Formula	Space group	Theory	Volume [Å³/atom]
GaInZrHf	P4mm	GGA-PBEsol	19.4